First-principles data

When S substituting for Si at the (211) twin boundary in C11b WSi₂ (solute swapped for a Si atom 1.2 Å from the plane of the boundary, one per 0.85 nm² of boundary area) is calculated with r²SCAN (remark: not checked against measurements), the impurity segregation energy with respect to a substitutional lattice site in bulk WSi₂ (negative if bound) is -1.40 eV.